DFT results

BaPbSr2Ti4O12 (space group P4/mmm)
functional: DFT-PBE
remark: doubtful: the cell and its end members may not have kept one structure
E_mix (ref. BaSrTi2O6 and PbSrTi2O6, both P4/mmm): 0.096 meV per atom